Calculated properties

BaLaNi2As2 (P-3m1) / LDA (VWN) / average DOS within approximately ±0.2 eV of the Fermi level 0.471 states/eV per atom
cubic Pd3In (No. 221), biaxially strained by -1.5% in the (111) plane / HSE06 hybrid DFT (remark: doubtful: the k-mesh, or the interpolation on it, may be too coarse) / average DOS within approximately ±0.2 eV of the Fermi level 0.494 states/eV per atom
Nb3Ru (Pm-3n) / DFT (PBEsol) / average DOS within approximately ±0.2 eV of the Fermi level 0.726 states/eV per atom / total energy with respect to the P4/mmm structure 8.64 meV/atom
cubic Mn8CN (No. 225) / HSE06 hybrid DFT / average DOS within approximately ±0.2 eV of the Fermi level 0.484 states/eV per atom / spin polarization near the Fermi level -76.82 % / C11 92.09 GPa / C12 100.3 GPa / C44 66.34 GPa / maximum site-projected spin moment 4.309 Bohr magnetons